YSc₂N₃ [P3̄m1, #164], mobile electrons / HSE06 + SOC / thermoelectric power at 900 K and a carrier density of 1e+18 cm⁻³: -541 uV/K / thermoelectric power at 900 K and a carrier density of 1e+19 cm⁻³: -396 uV/K / thermoelectric power at 900 K and a carrier density of 1e+20 cm⁻³: -207 uV/K / thermoelectric power at 900 K and a carrier density of 1e+21 cm⁻³: -68 uV/K
Sr2Pd3O8 [R-3m] / r²SCAN / low-frequency dielectric constant: 11